{"compound": "VCoAs", "space_group": "Pnma", "system": "(001) surface, 3.4 Å film", "method": "DFT-r2SCAN", "remark": "doubtful", "work function [eV]": 4.26}